According to perturbation theory for phonon-assisted absorption (PBEsol, moved to HSE06's band edges), SrSiO3 (Pm-3m, no. 221) has an indirect (phonon-assisted) absorption coefficient 0.2 eV above the bandgap at 10 K of 95.2 per cm and a phonon-assisted absorption coefficient α just above E_g of 135.2 per cm.